DFT results

According to r²SCAN+U, trigonal NiAu2GaO4 [P-3m1] has a magnetic moment per atom of 0.0 μB per atom. According to DFT-r2SCAN, orthorhombic Ag2PdF5 [Immm] has a magnetic moment per atom of 0.0 μB per atom. At the r²SCAN+rVV10 level, Na3LiNp2Te6 [C2/m] shows a magnetic moment per atom of 0.5 μB per atom. According to r²SCAN+U, ZnNi2TeO6 [Pnnm] has a magnetic moment per atom of 0.0 μB per atom. According to DFT-r2SCAN, Hf5Mn4Rh [P4/mmm] has a magnetic moment per atom of 0.0 μB per atom. According to DFT-r2SCAN, FeCoIr2 [I4/mmm] has a magnetic moment per atom of 0.0 μB per atom. According to DFT-r2SCAN, monoclinic Ti4TaMo [C2/m] has a magnetic moment per atom of 0.0 μB per atom. According to r²SCAN+rVV10, orthorhombic NiVTe2 [Pmna] has a magnetic moment per atom of 0.0 μB per atom. According to DFT-r2SCAN, trigonal NaPdAlF6 [P-31c] has a magnetic moment per atom of 0.2 μB per atom. According to DFT-r2SCAN, orthorhombic HfFeSn [Cmcm] has a magnetic moment per atom of 0.0 μB per atom. At the r²SCAN+U level, monoclinic Ca2NiPoO6 [P21/c] shows a magnetic moment per atom of 0.0 μB per atom. At the r²SCAN+rVV10 level, triclinic RbAgAuCl6 [P1] shows a magnetic moment per atom of 0.0 μB per atom. At the DFT-r2SCAN level, tetragonal Y2MnNi3Ge4 [P-4m2] shows a magnetic moment per atom of 0.0 μB per atom. According to DFT-r2SCAN, NiRh6Ir [C2/m] has a magnetic moment per atom of 0.0 μB per atom. According to r²SCAN+rVV10, monoclinic Rb3Ce2InSe6 [C2/m] has a magnetic moment per atom of 0.2 μB per atom. According to r²SCAN+rVV10, triclinic MnP2S8 [P-1] has a magnetic moment per atom of 0.0 μB per atom. At the DFT-r2SCAN level, orthorhombic V14WCr [Cmmm] shows a magnetic moment per atom of 0.0 μB per atom. At the DFT-r2SCAN level, orthorhombic YZn [Pnma] shows a magnetic moment per atom of 0.2 μB per atom. According to DFT-r2SCAN, trigonal Ca6Tc3O14 [P3] has a magnetic moment per atom of 0.0 μB per atom. At the DFT-r2SCAN level, MnSc7Cl12 [R-3] shows a magnetic moment per atom of 0.1 μB per atom. At the r²SCAN+rVV10 level, monoclinic C2H7CuNO6P2 [P21/c] shows a magnetic moment per atom of 0.0 μB per atom. At the DFT-r2SCAN level, monoclinic K2AgF5 [C2/c] shows a magnetic moment per atom of 0.0 μB per atom. According to DFT-r2SCAN, monoclinic Li3PdPu2Se6 [C2/m] has a magnetic moment per atom of 0.0 μB per atom. At the DFT-r2SCAN level, tetragonal Ba4SnSb [I41/amd] shows a magnetic moment per atom of 0.2 μB per atom. According to DFT-r2SCAN, tetragonal TiNiRh4Zn2 [P4/mmm] has a magnetic moment per atom of 0.3 μB per atom. According to DFT-r2SCAN, ScNiRhPt [Pmmm] has a magnetic moment per atom of 0.3 μB per atom. At the DFT-r2SCAN level, orthorhombic Mg14ZrBi [Amm2] shows a magnetic moment per atom of 0.0 μB per atom. At the r²SCAN+U level, K2BaCu(NO2)6 [Fmmm] shows a magnetic moment per atom of 0.0 μB per atom. According to r²SCAN+U, monoclinic BaCu8Mg2V6O26 [Pm] has a magnetic moment per atom of 0.0 μB per atom. At the DFT-r2SCAN level, tetragonal Ti2MnGa [P4/mmm] shows a magnetic moment per atom of 0.0 μB per atom. According to DFT-r2SCAN, tetragonal NpAm4O10 [I4/mmm] has a magnetic moment per atom of 1.5 μB per atom. At the DFT-r2SCAN level, orthorhombic LaYFe10 [Pmmm] shows a magnetic moment per atom of 2.1 μB per atom.